DFT results

When O vacancy (V_O) in an MIM stack of amorphous HfO2 with TiN(111) electrodes, 5.2 more O atoms/nm² (at interface 1, 1.3 Å away from the last atomic plane of the electrode, bonded to 1×Hf and 3×Ti, 8.6×10¹³ cm⁻²) is calculated with hybrid DFT (HSE06) (remark: one site in one model; the defect moves or rebonds away from this site; run without spin), the defect-to-electrode electron transfer (Bader charge analysis) is 1.33.
When an O vacancy in an orthorhombic-phase Hf0.5Zr0.5O2 stack with TiN(111) top and bottom electrodes and an additional 5.6 O atoms/nm² (sheet concentration of 6.3×10¹³ cm⁻² in orthorhombic-phase Hf0.5Zr0.5O2, 4.1 Å from the electrode's outer atomic plane at interface 1, site with bonds to 2 Hf and 2 Zr) is calculated with LAK (remark: one site in one model), the defect-to-electrode electron transfer (Bader charge analysis) is -0.83.
When an O vacancy in a stack of monoclinic HfO2(010) between W(110) electrodes (1.7 Å from the electrode's outer plane at interface 1, at a site bonded to 1 Hf + 2 W, 9.4×10¹³ per cm²) is calculated with DFT (r2SCAN) (remark: one site in one model), the defect-to-electrode electron transfer (Bader charge analysis) is 1.00 and the shortest W···W distance across the vacancy site is 2.74 Å.
We ran DFT (r2SCAN) on an O vacancy in a stack of amorphous HfO2 between TaN(001) electrodes with 4.8 more O per nm² (9.6 Å from the electrode's outer plane at interface 2, in the amorphous HfO2, at a site bonded to 4 Hf, 8.0×10¹³ per cm²) (remark: one site in one model; unstable Bader basins) and found that its defect-to-electrode electron transfer (Bader charge analysis) is 0.00.